Calculated properties

crystal & case & functional & ground-state Bader charge of Ru [e] & atoms-in-molecules (AIM) charge on Ru with the core vacancy present and its charge counted [e] & full span of initial-state Ru 3d5/2 XPS shifts within the set of like atoms (highest − lowest) [eV] \\
\hline
bare Ru(0001) surface & surface Ru atom (bonded to 9 Ru, and to O of the adsorbate; level with the adsorbate-free surface's top heavy atom; one of 2 alike) beside intact adsorbed acetylacetone (enol), coverage 0.99 per nm² & r2SCAN on r2SCAN+rVV10 geometries & 0.14 & -0.15 & 0.06 \\